DFT results

Crystal	Symmetry	Functional	HSE06 migration barrier of interstitial Cu along the lowest-energy path [eV]
NiNdB5O10	P2_1/c	a search for hops corrected in HSE06 (with a learned potential, which alone relaxed some or all structures)	1.039